DFT results

Compound	Space group	Functional	Remark	net magnetic moment μ [Bohr magnetons per atom]
LuSiO2N	P21	r2SCAN meta-GGA	-	0.0
LuTa3B6	Amm2	DFT (PBE)	-	0.0
ordered Cs0.5K0.5CaF3	R32	r²SCAN0	-	0.0
Ni2AsO6	P312	r2SCAN meta-GGA	-	0.3
PdAg2Ga6 intermetallic	P-3m1	r2SCAN meta-GGA	-	0.0
W4NiB4H	Immm	r2SCAN meta-GGA	-	0.0
Rb2SiF6	P-3m1	HSE06 hybrid DFT	-	0.0
calcium iron rhodium boride (CaFeRh2B2)	Cmmm	DFT (PBE)	-	0.0
potassium magnesium antimonide (KMg4Sb3)	R-3m	r2SCAN meta-GGA	-	0.0
LaPtSn	P63/mmc	r2SCAN meta-GGA	-	0.0
scandium rhodium silicide (Sc4Rh7Si6)	I4/mmm	r2SCAN meta-GGA	-	0.0
PrSi2	I41/amd	DFT (PBE)	4f moments left out	0.0